Computed values

Formula & System & Method & Remark & Result \\
\hline
4H-SiC & defect pair of Mg replacing Si and a H interstitial, 4H polytype, charge 0, C1 but nearly Cs symmetry, local vibrational mode: the 3rd highest of 3, in a phonon gap & r2SCAN meta-GGA & less sure, as it changed much in a smaller cell & share of the mode's kinetic energy (on the defect's H) 0.36; share of the mode's kinetic energy (on a nearby C, the highest in share of 3 such) 0.10; share of the mode's kinetic energy (on a nearby C, the 2nd highest in share of 3 such) 0.10; share of the mode's kinetic energy (on a Mg 1.74 Å from the defect's H) 0.04; share of the mode's kinetic energy (on a nearby C, the 3rd highest in share of 3 such) 0.03; angle of the motion from the c axis (for the defect's H) 89 degrees \\
baddeleyite-type HfO$_{2}$ & defect pair of Si replacing Hf and a F interstitial, charge -1, C1 symmetry, local vibrational mode: the 4th highest of 4 & r2SCAN meta-GGA & - & share of the mode's kinetic energy (on an O 1.63 Å from the defect's Si) 0.62; share of the mode's kinetic energy (on the defect's Si) 0.14; share of the mode's kinetic energy (on an O 1.60 Å from the defect's Si, the higher in share of 2 such) 0.10; share of the mode's kinetic energy (on the defect's F) 0.07; share of the mode's kinetic energy (on an O 1.60 Å from the defect's Si, the lower in share of 2 such) 0.05 \\